Simulation summary

tetragonal TlCs₄Br₅ [I4, tetragonal] by r2SCAN+rVV10 -> me*[001] 0.25 m_0